Calculated properties

crystal	space group	method	result
trigonal BaSn2	P-3m1	PBEsol, Reuss's bound at 300 K	Reuss bulk modulus at 300 K by PBEsol 34 GPa
CrSnO2F	P4mm	HSE06	calculated band gap 2.52 eV